Ni3AsS, (010)-cut slab, ~13 Å thick, indexed on the ordered crystal's axes | PBEsol | work function φ 4.78 eV
(10-11)-oriented ordered Ga0.4Al0.6 surface (R-3m), 5.0 Å thick film | MGGAC | work function φ 3.92 eV
Ba2O (P4/nmm), (100) surface, 5.1 Å film | r2SCAN | work function φ 2.13 eV
(101)-oriented Rh3BSn surface (P4/mbm), 10.2 Å thick film | PBEsol | work function φ 4.48 eV
BaAgCuSb2, (100)-cut slab, ~7 Å thick, indexed on the ordered crystal's axes | PBEsol | work function φ 3.97 eV
Au3Ag2 (P4/m), (110) surface, 9.0 Å film | r2SCAN | work function φ 4.57 eV
(010)-oriented CaMg3Zn surface (P2_1/m), 6.4 Å thick film | HISS | work function φ 3.28 eV
(010)-oriented Fe4ZnGa surface (C2/m), 8.1 Å thick film | PBEsol | work function φ 4.73 eV
WMo2O8, neutral tungsten-on-molybdenum antisite defect (W_Mo) in a sheet, supercell of 33 atoms | PBEsol (remark: doubtful) | work function φ 5.75 eV
(001)-oriented InSn3Bi surface (P2_1/m), 8.7 Å thick film | r2SCAN | work function φ 4.24 eV
Zr2PtSi2 (Immm), (100) surface, 7.6 Å film | HSE06 | work function φ 4.06 eV
(001)-oriented V3Cu2 surface (I4/mmm), 13.7 Å thick film | BLYP | work function φ 3.91 eV
(11-20)-oriented Ba2MgSn6 surface (P-3m1), 6.9 Å thick film | r2SCAN | work function φ 3.85 eV
(0001)-oriented C40 TiSi2 surface, 6.5 Å thick film | TM | work function φ 3.77 eV; vs experiment: TiSi2 (Fddd): work function = 3.95 eV
güggenite (MgCu2O3), (010) surface plane, 14.0 Å thick film | PBEsol | work function φ 5.55 eV
2H-VS2, two-dimensional structure, number of layers: 4 | r2SCAN+rVV10 | work function φ 5.95 eV
(100)-oriented Fe5Co4 surface (I4/mmm), 8.4 Å thick film | PBEsol | work function φ 4.21 eV
plattnerite (PbO2), (110) surface plane, 14.1 Å thick film | optB86b-vdW | work function φ 7.60 eV
HfZrAsP (P-6m2), (11-20) surface, 5.5 Å film | r2SCAN | work function φ 4.03 eV
(100)-oriented LaPtAuAl2 surface (P4/nmm), 4.4 Å thick film | HSE06 | work function φ 3.27 eV
Ag3Al7, (110) film, about 12 Å thick ({551} on the underlying cubic axes), with Sn for the outermost Al | r2SCAN | work function φ 4.25 eV
(110)-oriented Zr2MoRh surface (Fm-3m), 6.9 Å thick film | PBEsol | work function φ 4.34 eV
(101)-oriented RhPdBi4 surface (P4/mmm), 15.4 Å thick film | PBEsol | work function φ 4.20 eV
(010)-oriented CaNi2In2 surface (C2/m), 9.9 Å thick film | HSE06 | work function φ 3.75 eV
ScNiC2, (100)-cut slab, with a thickness of about 8 Å | PBEsol | work function φ 3.80 eV
(110)-oriented Ru surface (Fm-3m), 4.0 Å thick film | PBEsol | work function φ 4.53 eV; vs experiment: Ru (hcp, P63/mmc): work function = 4.71 eV (298 K)
(101)-oriented La2NiAl4Ge2 surface (I4/mmm), 12.4 Å thick film | PBEsol | work function φ 3.53 eV
(10-10)-oriented Rh2NiIn3 surface (P-3m1), 3.9 Å thick film | r2SCAN | work function φ 4.15 eV
(100)-oriented V3C surface (Pmmn), 8.3 Å thick film | PBEsol | work function φ 4.53 eV
(010)-oriented ordered Hf0.5Ti0.5Ni surface (P2_1/m), 7.9 Å thick film | HISS | work function φ 4.06 eV
(10-10)-oriented Ta2W surface (P-3m1), 7.9 Å thick film | r2SCAN+SOC | work function φ 3.95 eV
Co3NiCu2 (P-6m2), (11-20) surface, 4.9 Å film | r2SCAN | work function φ 4.46 eV